## orthorhombic Sn3Te2Se [#62], temperature: 900, bands: hse06, carriers: electrons, doping: 19
strained cells' stresses (r2SCAN) results
longitudinal modulus used as AMSET input: 37 GPa

## Ca2ZnAs2 [Pm]
r2SCAN results
cell volume per atom: 23.2 Å³ per atom

## cubic W4O7 [#227]
r2SCAN+U results
formation energy: -1.80 eV/atom

## tetragonal SnIn2CdAs4 [#82], (1 2 1) slab
r2SCAN+rVV10 results
surface energy per unit area: 0.72 J m-2

## orthorhombic bismuth trioxide (Bi2O3) [#60]
r2SCANh results
formation energy: -1.20 eV/atom
experiment: Bi2O3 (P21/c): formation enthalpy -138 kcal/mol (298 K)

## NiSc5N4 [P63/mmc]
r2SCAN results
remark: the magnetic order is undecided
largest atomic magnetic moment: 0.26 μ_B
saturation magnetic polarisation Js: 0.07 T
unsigned degree of spin polarisation at EF: 16 %
energy change from FM to the most stable non-FM ordering: 1 meV per magnetic atom

## rhombohedral Zn11Pt6Sc2 [#166]
r2SCAN results
mass density: 11.29 g/cc
decomposition energy ΔEd (compound minus competing phases): 111 meV per atom
E_coh: 3.62 eV/atom
N(EF): 0.38 per eV per atom

## rhombohedral GaPdO2 [#166]
r2SCAN results
lowest plasma energy Ep over electric-field directions: 1.06 eV
intermediate principal plasma energy normalized to the largest: 1
solar-weighted absorptance of a planar surface: 59 %
visible light transmission (VLT) at 200 nm film thickness: 1 %
localized surface plasmon resonance quality factor −ε1/ε2 at 555 nm: 0.00
reflectance at 555 nm: 30 %

## CuAlS2 [Pna21], carriers: electrons
a thermal average over PBEsol's bands (fitted to HSE06's) results
electron conductivity mass m*c from the HSE06 band structure: 0.248 m0

## YSc2Ti3B12 [P6/mmm]
phonons alone in PBEsol, at 300 K results
electron MFP at 300 K: 16.6 nm

## orthorhombic SnMnN2 [#33]
r2SCAN results
computed smallest direct gap: 0.34 eV

## trigonal ordered Sn0.75Ge0.25Se2 [#164]
r2SCAN+rVV10 results
shear elastic modulus: 20 GPa
elastic modulus (E): 50 GPa